HSE06 run on monoclinic Ca2SiO4 in P2_1/m finished: calculated Eg (direct) = 6.008 eV
PBEsol run on BaTa2O6 in P-31m finished: calculated Eg (direct) = 4.484 eV; vs measured: BaTa2O6 (tetragonal, P4/mbm): band gap 3.8 eV